RPBE//rev-vdW-DF2 gives Nb2P5 (Pnma, orthorhombic) (remark: not checked against measurements) a free energy of formation from the elements (solid Nb + black phosphorus) at 200 °C, harmonic approximation of -0.557 eV atom⁻¹, a free energy of formation from the elements (solid Nb + black phosphorus) at 300 °C, harmonic approximation of -0.551 eV atom⁻¹ and a free energy of formation from the elements (solid Nb + black phosphorus) at 400 °C, harmonic approximation of -0.546 eV atom⁻¹.